Simulation summary

We ran HSE06-D3(BJ)//r2SCAN+rVV10 with a ωB97M-V cluster correction on the etch step (*Si)2(*SiCl)SiCl + NH3(g) → (*Si)2(*SiCl)Si(NH2) + HCl(g) (NH3 replacing Cl) on chlorine-passivated Si(100)-2×1 surface with one chlorine atom on each dimer atom (simulation box with 1.18 nm² in-plane area) (remark: not checked against measurements) and found that its adsorption energy of the pre-reaction complex (negative if exothermic) is -0.13 eV, its ΣE(isolated products) − ΣE(isolated reactants) is 0.38 eV, its reaction energy before product desorption (relative to isolated reactants) is 0.25 eV and its desorption energy of the gas-phase product is 0.13 eV.